HCHO* → HCO* + H* on Ru(0001) precovered with 1.3 dmpd nm⁻² (1.59 nm² cell, dmpd: 2,4-dimethylpentadienyl) was studied in harmonic transition-state theory on rev-vdW-DF2 (remark: this method missed its lab check on clean surfaces' barriers), where its log10 k_fwd (s⁻¹) at 200 °C equals 11.4, its log10 k_fwd (s⁻¹) at 300 °C equals 11.7 and its log10 k_fwd (s⁻¹) at 400 °C equals 12.0.

the reaction CO* → C* + O* on Mo(110) precovered with 2.3 acac per nm² (1.75 nm² cell, acac: acetylacetonate) was studied in harmonic transition-state theory on optB88-vdW//rev-vdW-DF2 (remark: the same calculation in rev-vdW-DF2 missed its lab check on clean surfaces' barriers; the layer has a lower arrangement that the search missed), where its log10 k_fwd (s⁻¹) at 200 °C equals 4.7, its log10 k_fwd (s⁻¹) at 300 °C equals 5.9, its log10 k_fwd (s⁻¹) at 400 °C equals 6.8 and its log10(k_rev/s⁻¹) at 300 °C, per site at unit coverages equals -8.2.